{"formula": "rhombohedral In₃Al₂AsSb₄", "sg": "R3m, rhombohedral", "case": "on the lattice of In3Ga2AsSb4", "xc": "DFT-PBEsol", "remark": "without LO-TO splitting", "top optical phonon [cm-1]": 345}
{"formula": "Ba2La4S5O3", "sg": "Cm", "xc": "r2SCAN+D4", "mean electron mass [m_e]": 0.65}